Calculations on Al4NP2As (Cm) with HSE06 (remark: doubtful) yield an effective mass of electrons of 0.21 m0.

Calculations on tetragonal Sc2GaAlN4 (P4/mmm, tetragonal) ((001)-plane biaxial strain: +2.4%) with HSE06 yield a volume per atom of 10.6 A^3/atom.